Formula  Symmetry  Case  Theory  Sb nearest-neighbour distance at the dislocation core (q = +1) [angstrom]  Löwdin charge on Sb at the dislocation core in charge state +1 [e]  Hirshfeld magnetic moment of Sb at the dislocation core in charge state +1 [Bohr magnetons]  Distance of the lowest-energy site from the dislocation core centre, charge state +1 [angstrom]  Excess Voronoi cell volume in the defect-free core at its preferred segregation site (charge state +1) [%]
AlSb  F-43m  Sb on Al's site at the Al core of the 90° Shockley partial, Burgers vector 1/6⟨112⟩, line along ⟨110⟩, glide plane (111), core structure: glide set, with the double-period reconstruction, one defect per 17.5 Å of line  DFT-r2SCAN  2.77  0.14  0.18  3.0  0.2